Simulation summary

## Zn0.1875Cd0.8125Se/Hg0.125Zn0.375Cd0.125Mg0.375S0.1875Se0.8125 on InP(001)
HSE06 with spin–orbit coupling results
conduction band discontinuity ΔEc (positive if higher in the second layer): 0.382 eV
valence band discontinuity ΔEv (positive if higher in the first layer): 0.287 eV
computed band gap of the first layer: 1.46 eV
computed band gap of the second layer: 2.13 eV

## cubic RbGeI3 (100)/monoclinic Ga4GeO8 (001) junction
r2SCAN+rVV10 with HSE06 band edges results
conduction band discontinuity ΔEc (positive if higher in the film): 1.04 eV

## orthorhombic CsS (101)/cubic Si (100) junction, fit 2
r2SCAN+rVV10 with HSE06 band edges results
valence band discontinuity ΔEv (positive if higher in the film): -1.18 eV
conduction band discontinuity ΔEc (positive if higher in the film): 0.406 eV

## Ti3Si (space group Pm-3m)
DFT (r2SCAN) results
net magnetization: 0.0 μ_B/atom

## film of α-MoGe2 (100) on X1-La2SiO5 (010)
r2SCAN+rVV10 with HSE06 band edges results
remark: this method failed a lab check: a barrier's change between two metals on one substrate
barrier height ΦBn: 2.86 eV
barrier height ΦBp: 3.38 eV

## 1L-MgBr2/1L-PbBi2Te4
r2SCAN+rVV10 with HSE06 band edges results
remark: this method failed a lab check: barrier for holes
valence band discontinuity ΔEv (positive if higher in the bottom layer): 2.55 eV

## InAsP (62.5% P)–ZnCdSe (31.25% Zn) heterointerface, (110) orientation, at the in-plane lattice constant of InP
HSE06 with spin–orbit coupling results
valence band discontinuity ΔEv (positive if higher in the first layer): 0.607 eV
computed band gap of the first layer: 0.977 eV
computed band gap of the second layer: 1.56 eV

## Ruddlesden-Popper Ca3Ti2O7 (100) on cubic Ge (100)
r2SCAN+rVV10 results
work of separation per unit area: 1.03 J/m2
shortest nearest-neighbor distance across the interface: 1.90 angstrom
interfacial dipole: -2.81 eV

## zinc-blende CdS
HSE06 with spin-orbit coupling where it matters, averaged at 300 K, over all directions results
average effective mass of holes with the HSE06 hybrid functional: 0.97 m0
lab value: CdS (phase not stated): hole mass = 0.8 m_e (weighted average)

## NiAl(110) on ZrO2(110) (polar orthorhombic hafnia structure)
r2SCAN+rVV10 results
interfacial distance: 1.96 angstrom

## X1-La2SiO5 (010)/rhombohedral KSmS2 (10-14) junction
r2SCAN+rVV10 with HSE06 band edges results
remark: 4f levels left out
valence band discontinuity ΔEv (positive if higher in the film): -1.62 eV
conduction band discontinuity ΔEc (positive if higher in the film): 1.54 eV

## orthorhombic Zr3AlN (001) on cubic PtP2 (110)
r2SCAN+rVV10 results
remark: this method failed a lab check: work of separation
work of separation per unit area: 3.48 J/m2

## orthorhombic LaYO3 (100)/hexagonal SrAgP (10-12) junction
r2SCAN+rVV10 with HSE06 band edges results
valence band discontinuity ΔEv (positive if higher in the film): -3.63 eV
conduction band discontinuity ΔEc (positive if higher in the film): 1.78 eV

## cubic SrSe (100)/zircon-type ZrSiO4 (110) junction
r2SCAN+rVV10 with HSE06 band edges results
valence band discontinuity ΔEv (positive if higher in the film): 3.69 eV
conduction band discontinuity ΔEc (positive if higher in the film): 0.143 eV

## Y (0001)/GeSe monolayer contact
r2SCAN+rVV10 with HSE06 band edges results
remark: the sheet didn't stay whole; this method failed a lab check: a barrier's change between two contacts, against spectra
barrier height ΦBn: 0.626 eV
barrier height ΦBp: 1.24 eV

## ReTi on amorphous HfO2
DFT (r2SCAN) results
remark: a learned potential made the glass
separated-electrode WF: 3.53 eV
work of adhesion Wad for rigid separation: 3.73 J/m2

## Ag3Al (space group #221)
DFT (r2SCAN) results
remark: the crystal is unstable
energy liberated by reaction with solid Al: 0.08 eV per Al atom

## cubic ScSb (100) on antiperovskite Sr3BiN (110)
r2SCAN+rVV10 results
remark: this method failed a lab check: work of separation
work of separation per unit area: 0.651 J/m2

## monoclinic Cu2GeSe3 (010) on cubic Ge (110)
r2SCAN+rVV10 results
work of separation per unit area: 1.75 J/m2
shortest nearest-neighbor distance across the interface: 2.32 angstrom
interfacial dipole: 0.325 eV

## MAX-phase Ti2AlN (0001) on cubic ScSe (100)
r2SCAN+rVV10 results
work of separation per unit area: 2.48 J/m2
shortest nearest-neighbor distance across the interface: 2.51 angstrom
CPD: 1.84 eV

## Au (111)/NaF (001) (rock salt type)
r2SCAN+rVV10 results
remark: this method failed a lab check: a work of adhesion's change between two substrates
interface separation energy: 0.390 J/m2
min(W_sep, 2γ_metal): 0.395 J/m2
wetting angle: 133 °

## Ag (001)/Y2O3 (110) (bixbyite type)
r2SCAN+rVV10 results
remark: this method failed a lab check: a work of adhesion's change between two substrates
interface separation energy: 0.910 J/m2
min(W_sep, 2γ_metal): 0.909 J/m2
wetting angle: 107 °

## rhombohedral NaYS2 (10-14) on cubic Si (110), fit 4
r2SCAN+rVV10 results
work of separation per unit area: 0.762 J/m2
shortest nearest-neighbor distance across the interface: 2.26 angstrom
interfacial dipole: -1.76 eV

## Al0.875Ga0.125Sb/In0.875Al0.125As on GaSb(001)
HSE06 with spin–orbit coupling results
conduction band discontinuity ΔEc (positive if higher in the second layer): -1.22 eV
valence band discontinuity ΔEv (positive if higher in the first layer): 0.270 eV
computed band gap of the first layer: 1.39 eV
computed band gap of the second layer: 0.448 eV